Compound	Symmetry	System	Theory	Remark	Result
Rh$_{5}$NiAl$_{4}$(110) slab	P4/mmm	6.3 Å film	DFT-PBEsol	-	magnetic moment per atom 0.2 Bohr magnetons per atom
Co2Ni3Al2	C2/m	(001) surface, 11.2 Å film	hybrid DFT (HSE06)	doubtful: the run may have ended in a false, metastable or unconverged electronic or spin state	DOS within ~0.2 eV of E$_{F}$ 0.292 states/eV per atom; electron spin polarization in an energy window around E$_{F}$ -1.51 %; maximum local spin moment 2.089 Bohr magnetons